## tetragonal Cd1 N2 Si1 (space group I-42d), antimony-on-silicon substitution, 1 in 8
DFT (LDA) results
remark: doubtful: it includes the strain energy of another functional's geometry
substitutional energy: 5.67 eV